First-principles data

Formula, Method, Conduction band offset E_c(second layer) − E_c(first layer) [eV], Valence band offset E_v(first layer) − E_v(second layer) [eV], Computed bandgap of the first layer [eV], Computed bandgap of the second layer [eV]
AlAs0.5P0.5/Al0.1875Ga0.8125P on GaP(001), HSE06+SOC, 0.467, -0.086, 1.852, 2.233